{"compound": "substitutional Ir at the Ta site 4.2 Å below the Si-terminated TaSi2(10-12) surface", "method": "BEEF-vdW on rescaled rev-vdW-DF2 geometries", "remark": "the same calculation in rev-vdW-DF2 missed its lab check on pure metals", "energy to replace one tantalum atom with iridium using the elemental solids as reservoirs [eV]": 1.09}
{"compound": "solid Ti(C5H4tBu)(C5H7N2)Cl2 (C5H7N2 has SMILES Cc1cc(C)[n-]n1)", "system": "molecular crystal in the P-1 structure, primitive cell of 2 formula units", "method": "rev-vdW-DF2", "remark": "this method missed its lab check on differences between like compounds; this functional's sublimation energies depend on the pseudopotentials", "electronic energy change on sublimation (no vibrational terms) [kJ mol⁻¹]": 130.4, "enthalpy of sublimation at 298 K [kJ mol⁻¹]": 125.1, "static sublimation energy without molecular relaxation [kJ mol⁻¹]": 139.4, "energy of the gas-phase optimised molecule relative to the isolated molecule in its crystal conformation [kJ mol⁻¹]": -9.0}
{"compound": "an extra C atom in amorphous Al60Ti40", "system": "in one cell, at the most stable site, with nearby atoms Ti 2.03, Ti 2.04, Al 2.07, Ti 2.12, Ti 2.18, Ti 2.18 Å away", "method": "r2SCAN meta-GGA", "remark": "a learned potential made the glass", "carbon vibrational wavenumber in the fixed host (lowest of three modes) [1/cm]": 469, "partial-Hessian vibrational frequency (only the C atom displaced, middle of three modes) [1/cm]": 532, "frequency of the highest of three localized C vibrations with the host held fixed [1/cm]": 661}
{"compound": "diamond cubic elemental silicon", "system": "pair made of a substitutional B atom and a substitutional S atom, global-minimum configuration found for each charge state", "method": "HSE06 hybrid DFT", "relaxation volume of the defect with charge +1, electron chemical potential at the VBM [Å^3]": -11.6, "relaxation volume of the defect with charge +1, electron chemical potential at the CBM [Å^3]": -14.4, "change in formation energy per unit tensile biaxial strain in the (001) plane for charge state +1 with the Fermi level at the valence band maximum [meV/%]": 89, "strain derivative of the defect formation energy for uniaxial stress along [110] (tensile strain positive), charge state +1, E_F at the VBM, minimum over defect orientations [meV/%]": 2, "maximum strain derivative of the defect formation energy over orientations, uniaxial tension along [110], charge state +1, Fermi level at the VBM [meV/%]": 81}
{"compound": "bixbyite diindium trioxide", "system": "Os-for-In substitution, at the In site with 6 O neighbors (average distance 2.18 Å), spin moment 3 μB in the +2 charge state and 2 μB in the +1 charge state", "method": "HISS", "remark": "the host also self-traps holes; such values missed their lab check", "photon energy of vertical emission on hole capture at charge +1, if radiative [eV]": 1.61, "optical ionization energy (vertical) for hole detrapping from charge +2 [eV]": 3.34}
{"compound": "hydroxylated (-111) surface of monoclinic HfO2 with 2.3 terminal and 2.3 bridging OH groups per nm²", "system": "O atom (in C5CrO5; bonded to C; O-C 1.14 Å; one of 2 alike) of the adsorbed product of the step Cr(CO)6 → Cr(CO)5* + CO, θ = 0.76 nm⁻²", "method": "r²SCAN ΔSCF on r²SCAN+rVV10 geometries", "remark": "not checked against measurements; the product may have lower forms", "ΔBE_initial(O 1s) vs. O bonded to C in Cr(CO)6(g) [eV]": -0.06}
{"compound": "(11-20) face of AlN, otherwise bare", "system": "reaction NH3(g) + Cl* → NH2* + HCl(g) (exchange with a surface group; the molecule's H atom bonds to the surface group's Cl atom, and the rest of the molecule stays on the surface) at a surface Al atom, with H bonded to a neighboring N, cell area 1.07 nm²", "method": "rev-vdW-DF2//r²SCAN+rVV10", "remark": "not checked against measurements", "reactant adsorption energy (negative if bound) [eV]": -1.73, "ΔE from infinitely separated reactants to infinitely separated products [eV]": 0.85}
{"compound": "amorphous 3:1:1 indium-gallium-zinc oxide", "system": "Zn atom (bonded to 5 O; 2.59 Å from the defect) at interstitial H (charge -1; as a hydroxyl; nearest metals In at 2.3 Å, Zn at 2.3 Å, Zn at 2.6 Å, In at 2.7 Å and In at 2.8 Å)", "method": "r2SCAN meta-GGA", "remark": "not checked against measurements; a learned potential made the glass; it may ionize in a larger cell; metals trap two of the electrons, and in HSE06 such forms are almost never as stable as charge +1; without the cell's charged background, about 0.2 eV higher per unit of positive charge; with the core hole its sign may differ", "ΔE_B(Zn 1s, initial state) with respect to the pristine-film Zn average [eV]": 0.10, "ΔE_B(Zn 1s, initial state) with respect to the same site in the defect-free cell [eV]": 0.05}
{"compound": "gaseous V(tBu)Cl3", "system": "name: (tert-butyl)trichlorovanadium", "method": "ωB97X-D3(BJ)", "zero point energy (ZPE) [eV]": 3.422}
{"compound": "the reaction MoH2Cp2* → MoHCp2* + H* on Mo/Si-terminated tetragonal MoSi2(110)", "method": "r²SCAN+rVV10//rev-vdW-DF2", "remark": "the same calculation in rev-vdW-DF2 missed its lab check", "activation energy from the adsorbed reactant [eV]": 0.37, "saddle-point energy with respect to the gaseous reactant [eV]": -2.47}
{"compound": "H interstitial near the amorphous Al2O3/bixbyite In2O3(001) interface", "system": "2.6 Å into the bixbyite In2O3 from interface 2, bonded to 1 O at charge +1, bonded to 1 Al + 1 In at charge -1", "method": "r2SCAN meta-GGA", "remark": "one site in one model; not converged with the cell's size; its depth differs with its charge; the same calculation in HSE06 missed its lab check", "U_eff (q = 0) [eV]": -3.72}
{"compound": "an SnS-type monolayer of SnGeTe2 (Ge and Te above, Sn and Te below)", "system": "in a form with the polar displacement turned along the zigzag axis, on the polar form's lattice", "method": "DFT-LDA", "remark": "not checked against measurements", "energy difference ΔE relative to the polar phase [meV per 4-atom cell]": 11.75}
{"compound": "neutral aqueous hydrolysis of Si(OH)2F–OSi(OH)3 (a cluster mimicking SiO2) at the Si–O bond", "system": "6 additional explicit water molecules, pure water, associative mechanism", "method": "r²SCAN-D4/SMD//B3LYP-D4", "remark": "this method missed its lab check", "Gibbs free energy of the product complex relative to the separated reactants at 25 °C [kJ mol⁻¹]": 2.1}
{"compound": "Ir(111) surface with a 1/4 ML (2×2) oxygen overlayer in fcc hollow sites", "system": "surface Ir atom (bonded to 9 Ir, and to I of the adsorbate; 1.2 Å below the adsorbate-free surface's top heavy atom; one of 5 alike) beside reacted TiI4 (split into I3Ti (on Ir and O) and I (on Ir)), θ = 0.98 nm⁻²", "method": "r²SCAN ΔSCF on r²SCAN+rVV10 geometries", "remark": "its lab check passed, but had no case like this; other products may be lower", "BE(Ir 4f7/2) relative to the Fermi edge with single-line experimental calibration [eV]": 60.44, "Ir 4f7/2 binding energy shift relative to the substrate peak [eV]": -0.37, "ΔBE_initial(Ir 4f7/2) vs. substrate peak [eV]": -0.44, "Ir 4f7/2 final-state shift vs. the substrate line [eV]": 0.07}
{"compound": "near-interface Si-O bond (regular, non-defective) in SiO2 on polar-face 4H-SiC, structural model 4", "system": "1.4 Å into the amorphous SiO2 from interface 1, the Si face, (0001), of 4H-SiC against SiO2, total charge 0, reaction: Si-O + H2 → Si-H + H-O", "method": "r²SCAN + harmonic transition-state theory", "remark": "one path at one site in one model; only H's modes are counted; no tunnelling; not checked against measurements", "k_H/k_D for the forward reaction at 125 °C": 1.3, "k_H/k_D for the forward reaction at 400 °C": 1.6, "hydrogen-to-deuterium isotope effect on the backward reaction rate at 125 °C": 3.6, "hydrogen-to-deuterium isotope effect on the backward reaction rate at 400 °C": 2.4}
{"compound": "amorphous ZrO2", "system": "reaction Zr-O + H2S → Zr-SH + H-O of one molecule with one Zr-O bond, at one 2.01 Å bond picked for a low transition state, with the attacked Zr bonded to 6 O, and the leaving O to 3 Zr at angles of 99° and 151° to the bond", "method": "r²SCAN+rVV10", "remark": "a learned potential made the glass", "theoretical zone-centre energy gap of the cell prior to the molecule's arrival [eV]": 3.95, "theoretical reactant-state energy gap of the cell at the Gamma point (molecule alongside) [eV]": 3.61}